DFT results

compound	system	method	remark	core-level Mo 3d5/2 binding energy (from the Fermi level, calibrated to one measured line) [eV]	core-level Mo 3d5/2 binding-energy shift (relative to the substrate's own line) [eV]	initial-state part of the Mo 3d5/2 shift (relative to the substrate's own line) [eV]	final-state (screening) part of the Mo 3d5/2 shift (relative to the substrate's own line) [eV]
clean (110) surface of molybdenum	surface Mo atom (bonded to 10 Mo, and to Nb and Cl of the adsorbate; 0.1 Å above the adsorbate-free surface's top heavy atom; one of 4 alike) beside reacted NbCl5 (split into Cl2Nb (on Mo) and 3 × Cl (on Mo)), adsorbed at an areal density of 0.89/nm²	r2SCAN ΔSCF on r2SCAN+rVV10 geometries	its lab check passed, but had no case like this; other products may be lower	227.75	-0.15	-0.12	-0.03